DFT results

DFT (r2SCAN) predicts that PbCu₂(TeO₃)₂Cl₂ (P2₁) has a formation energy of -1.06 eV/atom. DFT (r2SCAN) predicts that PaTi₄S₈ (R3̄m) has a states at Fermi level with spin-orbit coupling of 0.36 per eV per atom. r2SCAN+rVV10 shifted to the HSE06 gap predicts that TlSrI₃ (Cmcm) has a refractive index at 589 nm (along a) of 2.19, a refractive index at 589 nm (along b) of 2.16 and a refractive index at 589 nm (along c) of 2.14. DFT (r2SCAN) gives bismuth scandate (Pnma) a formation energy of -2.54 eV/atom. DFT (r2SCAN) predicts that LiEuAsS₃ (P2₁/c) has an electrons per atom (filled shells, Eu 5d) of 1.4, an electrons per atom (filled shells, Eu 4f) of 6.9, a band centre from the Fermi level (filled shells, Eu 4f) of -0.13 eV, an electrons per atom (filled shells, As 4s) of 1.7, a band centre from the Fermi level (filled shells, As 4s) of -12.20 eV and an electrons per atom (filled shells, As 4p) of 2.8. hybrid DFT (HSE06) gives KYCdBr₆ (P3̄1c) a calculated band gap of 4.71 eV. r2SCAN+rVV10 gives MgSnSb (P2₁/m) a reflectance (450 nm) of 57 %, a reflectance (550 nm) of 52 %, a reflectance (633 nm) of 47 % and a reflectance (650 nm) of 47 %. DFT (r2SCAN) gives Ca3Ag6Sn5 (Immm) a reflectance (450 nm) of 53 %, a reflectance (550 nm) of 58 %, a reflectance (633 nm) of 55 % and a reflectance (650 nm) of 55 %. DFT (r2SCAN) gives Nb₄AuSnC₂ (P6̄m2) a reflectance (450 nm) of 50 %, a reflectance (550 nm) of 48 %, a reflectance (633 nm) of 53 % and a reflectance (650 nm) of 55 %. r2SCAN shifted to the HSE06 gap predicts that PbOs(PO4)2 (C2/m) has a calculated onset above band gap of 0.20 eV, an onset of direct absorption at 10 per μm of 3.20 eV, a direct absorption at 589 nm of 0.29 per μm and an efficiency of an ideal solar cell 0.5 μm thick by direct absorption of 13.8 %. DFT (r2SCAN) gives Na₂CuF₆ (P2₁/c) a net magnetic moment of 0.00 μB/atom. r2SCAN+rVV10 predicts that Tl₂DyHoSe₄ (P2/m) (remark: 4f levels left out) has a calculated least direct gap of 1.50 eV, a calculated band gap with spin-orbit coupling of 1.31 eV and a calculated least direct gap with spin-orbit coupling of 1.44 eV.